bismuth orthoborate in P2₁/c, #14 | r²SCAN+D3(BJ) | enthalpy of formation: -2.01 eV atom⁻¹
ordered Sc₃Sn₀.₅Ge₀.₅S₂ in C2/m, #12 | HSE (remark: doubtful: it includes the strain energy of another functional's geometry) | enthalpy of formation: -1.58 eV atom⁻¹